{"formula": "Cs2Rb2Li2BiSb", "sg": "Pm", "xc": "WC", "average electron effective mass [m_0]": 0.15}
{"formula": "ordered Mg0.5Zn0.5Y2O4", "sg": "F-43m", "xc": "r2SCAN", "average electron effective mass [m_0]": 0.44}
{"formula": "BaPbWO6", "sg": "P312", "xc": "r²SCAN+rVV10", "average electron effective mass [m_0]": 0.47}
{"formula": "Ag3SbTe3", "sg": "R3c", "xc": "r2SCAN", "average electron effective mass [m_0]": 0.33}
{"formula": "Be2Zn3SSe4", "sg": "R3m", "xc": "LDA+U", "remark": "doubtful", "average electron effective mass [m_0]": 0.19}
{"formula": "CdSn4S2Se3", "sg": "R3m", "xc": "r2SCAN", "average electron effective mass [m_0]": 0.94}
{"formula": "SrMgZn2H7F", "sg": "Amm2", "xc": "GLLB-SC", "average electron effective mass [m_0]": 0.42}
{"formula": "ZrSe2Cl2", "sg": "C2/m", "xc": "rev-vdW-DF2", "average electron effective mass [m_0]": 0.41}
{"formula": "AlSbSiSe", "sg": "P3m1", "xc": "r²SCAN+D4", "average electron effective mass [m_0]": 0.43}
{"formula": "Ba2In2O5", "sg": "P4/mmm", "xc": "r2SCAN", "average electron effective mass [m_0]": 0.21}
{"formula": "SrTeF6", "sg": "C2/m", "xc": "PBEsol", "remark": "doubtful", "average electron effective mass [m_0]": 1.15}
{"formula": "LiCu2VSe4", "sg": "P-42m", "xc": "r²SCAN+SOC", "remark": "doubtful", "average electron effective mass [m_0]": 2.67}
{"formula": "Ba4SnSiTe8", "sg": "Pm", "xc": "r2SCAN", "average electron effective mass [m_0]": 0.59}
{"formula": "Ga2SeTeS", "sg": "Cc", "xc": "BEEF-vdW", "average electron effective mass [m_0]": 0.16}
{"formula": "CaMg3C8", "sg": "Immm", "xc": "PBEsol", "average electron effective mass [m_0]": 0.45}
{"formula": "CsRb2Cl3", "sg": "P-3m1", "xc": "N12", "average electron effective mass [m_0]": 0.44}
{"formula": "MgCd2S3", "sg": "P3m1", "case": "+1.2% biaxial strain in the (0001) plane", "xc": "WC", "average electron effective mass [m_0]": 0.16}
{"formula": "ordered Al0.75Ga0.25O", "sg": "C2", "xc": "r²SCAN+D3(BJ)-ATM", "remark": "doubtful", "average electron effective mass [m_0]": 0.84}
{"formula": "KTaN2", "sg": "I-42d", "xc": "MS-B86bl", "average electron effective mass [m_0]": 0.68}
{"formula": "KSrP", "sg": "F-43m", "xc": "rSCAN", "average electron effective mass [m_0]": 0.24}
{"formula": "KLi2F3", "sg": "I4/mmm", "xc": "r²SCAN+D3(BJ)", "average electron effective mass [m_0]": 0.62}
{"formula": "TiSi4C5", "sg": "P3m1", "xc": "GFN1-xTB (tight binding)", "average electron effective mass [m_0]": 2.23}
{"formula": "ordered ZnS0.8Se0.2", "sg": "Imm2", "xc": "r2SCAN", "average electron effective mass [m_0]": 0.18}
{"formula": "SrRhO6I", "sg": "P312", "xc": "rMGGAC", "remark": "doubtful", "average electron effective mass [m_0]": 0.87}
{"formula": "Fr5CuO2Te", "sg": "P4/mmm", "xc": "r2SCAN", "average electron effective mass [m_0]": 0.40}
{"formula": "Pb2SnCl6", "sg": "R-3m", "xc": "r2SCAN", "average electron effective mass [m_0]": 0.64}
{"formula": "Li3YAs2", "sg": "P-3m1", "xc": "r²SCAN+SOC", "average electron effective mass [m_0]": 0.31}
{"formula": "Pb2CdS3", "sg": "Immm", "xc": "r2SCAN", "remark": "doubtful", "average electron effective mass [m_0]": 0.26}
{"formula": "Ga4BNP4", "sg": "Cm", "xc": "r2SCAN", "average electron effective mass [m_0]": 0.34}
{"formula": "ordered CdS0.75Te0.25", "sg": "Cm", "xc": "LDA", "remark": "doubtful: the gap is so narrow that the bands may be inverted", "average electron effective mass [m_0]": 0.07}
{"formula": "diindium pentatelluride(I)", "xc": "r²SCAN+D3(BJ)", "average electron effective mass [m_0]": 0.33}
{"formula": "AgLa2C3O9F", "sg": "P-6m2", "xc": "r²SCAN+D3(BJ)", "average electron effective mass [m_0]": 0.82}